## trigonal Al2Te3 (P3_1)
HSE06 results
volume: 32.3 Å³/atom

## triclinic Zr15Mg4O34 (P-1)
r2SCAN results
volume: 11.6 Å³/atom

## Ca5Mg12Al12 (I-43m)
r2SCAN results
volume: 21.3 Å³/atom

## Ag2MgSiTe4 (I-42m)
r2SCAN results
volume: 31.3 Å³/atom